{"compound": "YTlSSe", "space_group": "P63mc", "system": "(11-20) surface, 6.0 Å film", "method": "r²SCAN", "ionization potential [eV]": 4.51}